When Bi₅O₇F (P1̄, triclinic) is calculated with r²SCAN with spin–orbit coupling, the electronic band gap at the r2SCAN+SOC level is 2.81 eV.
When FeNb₃(PO₄)₆ (R3, rhombohedral) is calculated with r²SCAN+U, the per-atom electron population of the occupied O(2p) states is 5.0 and the centroid of the occupied O 2p PDOS (E_VBM = 0) is -2.93 eV.